At the DFT-r2SCAN level, monoclinic Ba₂LaBiO₆ (C2/m) shows a shear modulus of 43 GPa and a Young's modulus of 115 GPa.
According to DFT-r2SCAN, orthorhombic TaNiB₂ (Pnma) has a shear modulus of 197 GPa and a Young's modulus of 486 GPa.